Computed values

| formula | case | theory | remark | TS imaginary frequency (lower bound) [1/cm] |
|---|---|---|---|---|
| a-SiO2 (1.4 free OH nm⁻²) | etch step (*O)3SiF + HF(g) + NH3(g) → (*O)2SiF2 + *OH + NH3(g) (HF breaking the Si-O back bond, with NH3 as the proton's relay), fourfold-coordinated Si, initially 1.58 Å from F and 1.63/1.63/1.65 Å from its O neighbors, 1.65 Å bond dissociates, 1.45 nm² simulation cell | r²SCAN+rVV10 | one patch of a glass that a learned potential made; one site of one small amorphous model; the saddle covers only a later part of the step; the surface is metastable, as it has a lower form; so low a frequency is only rough | 154 |